DFT results

Q: What does PBE give for a (10-10) slab of As2MnNb (P-3m1, no. 164) (12.4 Å thin film)?
A: The mean nearest-neighbour distance is 2.516 angstrom, the vertical distance between the film's topmost and bottommost nuclei is 11.57 angstrom and the minimum nearest-neighbour distance is 2.477 angstrom.

Q: What does PBE give for a (100) slab of Co2GeSi (C2/m, no. 12) (17.3 Å thin film)?
A: The mean nearest-neighbour distance is 2.331 angstrom, the vertical distance between the film's topmost and bottommost nuclei is 15.92 angstrom and the minimum nearest-neighbour distance is 2.261 angstrom.